| Formula | Space group | Functional | Remark | Enthalpy of mixing ΔH_mix from the P42/mnm end members CaAg₄P₂ and CaAu₄P₂ [meV per atom] |
|---|---|---|---|---|
| Ca₂Ag₃Au₅P₄ | Pm, #6 | PET-MAD-S 1.6 (machine-learned potential) | doubtful: the cell and its end members may not have kept one structure | -11.36 |